DFT results

## orthorhombic BaZnOTe in Cmcm
EV93 results
remark: doubtful
me*: 0.25 m_0

## CuMgZnAlS4 in I-4
DFT (PBEsol) results
me*: 0.21 m_0

## rhombohedral SnHfO3 in R3m
revTPSS results
me*: 0.38 m_0

## orthorhombic Sr3Zn2O5 in Immm
HSE06 hybrid DFT results
me*: 0.36 m_0